Computed values

At the r2SCAN+rVV10 level, the (01-18) surface of CdZnTe2 (R3m) (ending in CdZnTe over Te, from the bulk band edges) shows an ionization potential (IP) of 5.26 eV.